MgZnSn2O6 (R3) by HSE06 → calculated band gap 3.6 eV
Y2GeI2 (P-3m1, no. 164) by r2SCAN+rVV10 → energy of formation -1.4 eV/atom
BaIrAs (P213) by r2SCAN → net moment 0.0 μB/atom
NbO2I (Ama2, no. 40) by G₀W₀@r2SCAN (with r2SCAN's spin-orbit coupling added) → calculated least direct gap by G0W0 with spin-orbit coupling 2.38 eV, calculated excess of the least direct gap over the band gap by G0W0 with spin-orbit coupling 0.15 eV